Simulation summary

Within r2SCAN meta-GGA, the (0 1 1) surface plane of LiAlB₈ (No. 31) is found to have a surface energy of 2.07 J/m².

The (101̄0) surface plane of LaNi₂ (No. 194) (spin-paired calculation) was studied in r2SCAN meta-GGA, where its surface energy equals 1.01 J/m².

The (0001) surface of SrHf2ZrN4 (R-3m) was studied in r2SCAN meta-GGA, where its surface energy equals 1.14 J/m².

Within r2SCAN meta-GGA, the (110) surface of Cs15AgPd8I16Cl32 (C2) is found to have a surface energy of 0.12 J/m².

The (110) surface of Mg2NiF6 (P42/mnm) was studied in r2SCAN meta-GGA, where its surface energy equals 0.76 J/m².

The (011̄2) surface plane of Ca₂SnON₂ (No. 164) was studied in r2SCAN+rVV10, where its surface energy equals 1.05 J/m².

Within r2SCAN meta-GGA, the (0 1 0) surface plane of vaterite-type samarium orthoborate (No. 15) is found to have a surface energy of 0.87 J/m².

The (1 1 1) surface plane of Rh₁₁PdIn₂₀Ga₄Te₄ (No. 38) was studied in r2SCAN meta-GGA, where its surface energy equals 0.94 J/m².